Calculated properties

## tetragonal YScSb [P4/nmm, #129]
DFT-PBEsol results
formation energy: -0.94 eV atom⁻¹

## orthorhombic ZrMoSi4C6 [Pmm2, #25], Sc_Zr center, site fraction 1/4
DFT-r2SCAN results
length of lattice vector a: 3.155 Å
lattice parameter b: 3.173 Å
unit-cell edge length c: 13.97 Å
mean dopant-site bond length (CN = 4): 2.178 Å
per-atom volume change ΔV/V_0: -0.239 %